Simulation summary

Q: What does DFT-PBEsol give for Zn2Si2As3P (C2)?
A: The Γ-point frequency of the computational cell's topmost phonon branch is 451.5 cm-1 and the excess enthalpy over a mechanical mixture of I-42d ZnSiP₂ and I-42d ZnSiAs₂ is 3.331 meV per atom.

Task: estimate the DFT-PBEsol result for CdZnC₂N₄ (P2/m, #10).
Answer: Γ-point frequency of the computational cell's topmost phonon branch 2057 cm-1 and excess enthalpy over a mechanical mixture of R-3m CdCN₂ and R-3m ZnCN₂ 17.35 meV per atom

Q: What does DFT-HSE06 give for AgCuBa₂O₈ (P1, #1)?
A: The Γ-point frequency of the computational cell's topmost phonon branch is 1280 cm-1 and the excess enthalpy over a mechanical mixture of P-1 BaCuO₄ and P-1 BaAgO₄ is 4.334 meV per atom.

Q: What does DFT-PBEsol give for Cd₃ZnSe₄ (P-43m, #215)?
A: The Γ-point frequency of the computational cell's topmost phonon branch is 213.5 cm-1.

Q: What does DFT-PBEsol give for LuSeO₃F (P2₁/m, #11)?
A: The Γ-point frequency of the computational cell's topmost phonon branch is 840.0 cm-1.

Q: What does MACE-MPA-0 (machine-learned potential) give for GaSc₂S (C2/m, #12)?
A: The Γ-point frequency of the computational cell's topmost phonon branch is 311.0 cm-1.

Q: What does DFT-r2SCAN give for Tl₂RbCO₃F (P2₁/m, #11)?
A: The Γ-point frequency of the computational cell's topmost phonon branch is 1417 cm-1.

Q: What does DFT-r2SCAN give for CNGS (Ca₃Ga₃Si₂NbO₁₄)?
A: The Γ-point frequency of the computational cell's topmost phonon branch is 997.1 cm-1.

Task: estimate the DFT-HSE06 result for Cu₂TlCsBr₂Cl₂ (C2, #5) (remark: doubtful: it relaxed to a cell whose proportions differ from the given one's by over 8%).
Answer: Γ-point frequency of the computational cell's topmost phonon branch 384.1 cm-1 and excess enthalpy over a mechanical mixture of I222 CsTlCu₂Cl₄ and I222 CsTlCu₂Br₄ 2.83 meV per atom

Q: What does PET-OMAD-S (machine-learned potential) give for TaNb2W3 (P4/mmm)?
A: The Γ-point frequency of the computational cell's topmost phonon branch is 236.4 cm-1.

Q: What does optB88-vdW give for ScLuS₂Cl₂ (Pmm2, #25)?
A: The Γ-point frequency of the computational cell's topmost phonon branch is 355.0 cm-1.

Q: What does DFT-PBEsol give for RbNaS (P4/nmm)?
A: The Γ-point frequency of the computational cell's topmost phonon branch is 229.3 cm-1.

Q: What does DFT-r2SCAN give for In₈Pd₃Ni (Pm-3m, #221)?
A: The Γ-point frequency of the computational cell's topmost phonon branch is 179.4 cm-1 and the excess enthalpy over a mechanical mixture of Fm-3m PdIn₂ and Fm-3m NiIn₂ is 1.193 meV per atom.

Q: What does DFT-r2SCAN give for ScInN2 (P-4m2)?
A: The Γ-point frequency of the computational cell's topmost phonon branch is 630.5 cm-1 and the excess enthalpy over a mechanical mixture of F-43m InN and F-43m ScN is 0.770 meV per atom.

Task: estimate the MACE-MPA-0 (machine-learned potential) result for NiMnHf₂ (Immm, #71).
Answer: Γ-point frequency of the computational cell's topmost phonon branch 179.0 cm-1

Q: What does DFT-r2SCAN give for Ag2AcScSe4 (P2/m)?
A: The Γ-point frequency of the computational cell's topmost phonon branch is 219.4 cm-1.

Q: What does DFT-r2SCAN give for ilmenite-type SnMgO₃ (R-3, #148)?
A: The Γ-point frequency of the computational cell's topmost phonon branch is 640.0 cm-1.

Task: estimate the r2SCAN+D4 result for GaAl3SbAs3 (Pmm2).
Answer: Γ-point frequency of the computational cell's topmost phonon branch 377.7 cm-1 and excess enthalpy over a mechanical mixture of Pmm2 GaAl₃As₄ and Pmm2 GaAl₃Sb₄ 13.39 meV per atom

Q: What does DFT-PBEsol give for Ni₄Co₄As₃P (I4mm, #107)?
A: The Γ-point frequency of the computational cell's topmost phonon branch is 449.3 cm-1 and the excess enthalpy over a mechanical mixture of P4/nmm CoNiP and P4/nmm CoNiAs is 6.844 meV per atom.

Q: What does PET-OMat-S (machine-learned potential) give for CdHg3H4Br4 (P1)?
A: The Γ-point frequency of the computational cell's topmost phonon branch is 4314 cm-1.

Q: What does DFT-r2SCAN give for GaSc2Al2N5 (C2)?
A: The Γ-point frequency of the computational cell's topmost phonon branch is 685.2 cm-1 and the excess enthalpy over a mechanical mixture of I-4 GaAl₄N₅ and I-4 GaSc₄N₅ is 45.56 meV per atom.

Task: estimate the SevenNet-l3i5 (machine-learned potential) result for Ga₂CoRu (C2/m, #12).
Answer: Γ-point frequency of the computational cell's topmost phonon branch 263.1 cm-1

Task: estimate the DFT-r2SCAN result for LaCN2Cl (P21/m).
Answer: Γ-point frequency of the computational cell's topmost phonon branch 2061 cm-1

Q: What does DFT-HSE06 give for AlInLi₂Se₃S (Cm, #8)?
A: The Γ-point frequency of the computational cell's topmost phonon branch is 425.8 cm-1 and the excess enthalpy over a mechanical mixture of I-42m Li₂InAlSe₄ and I-42m Li₂InAlS₄ is 2.739 meV per atom.

Task: estimate the DFT-r2SCAN result for GaHg₂CuTe₂S₂ (P1, #1).
Answer: Γ-point frequency of the computational cell's topmost phonon branch 320.3 cm-1 and excess enthalpy over a mechanical mixture of I-4 CuHg₂GaTe₄ and I-4 CuHg₂GaS₄ 23.04 meV per atom

Q: What does DFT-r2SCAN give for In2AlAsSb2 (Imm2)?
A: The Γ-point frequency of the computational cell's topmost phonon branch is 318.4 cm-1.

Q: What does DFT (LDA) give for GeSe (Pmmn, #59) (remark: doubtful)?
A: The Γ-point frequency of the computational cell's topmost phonon branch is 113.4 cm-1.

Q: What does optPBE-vdW give for SnCu₈Si (P4/m, #83)?
A: The Γ-point frequency of the computational cell's topmost phonon branch is 256.3 cm-1 and the excess enthalpy over a mechanical mixture of I4/m Cu₄Si and I4/m Cu₄Sn is 4.344 meV per atom.

Task: estimate the DFT-r2SCAN result for InKH₂ (Cmcm, #63).
Answer: Γ-point frequency of the computational cell's topmost phonon branch 1503 cm-1

Task: estimate the MACE-MPA-0+D3(BJ) (machine-learned potential) result for InIrHfMg (F-43m, #216).
Answer: Γ-point frequency of the computational cell's topmost phonon branch 313.6 cm-1

Task: estimate the DFT-PBEsol result for Al₃NPAs (Cm, #8) (remark: doubtful: it relaxed to a cell whose proportions differ from the given one's by over 8%).
Answer: Γ-point frequency of the computational cell's topmost phonon branch 652.3 cm-1

Q: What does MACE-MPA-0 (machine-learned potential) give for Pd₂Si (I4/mmm, #139) (remark: doubtful)?
A: The Γ-point frequency of the computational cell's topmost phonon branch is 347.3 cm-1.